Simulation summary

MgCd(SCN)4 [Pc] by DFT (r2SCAN) → formation energy -0.08 eV/atom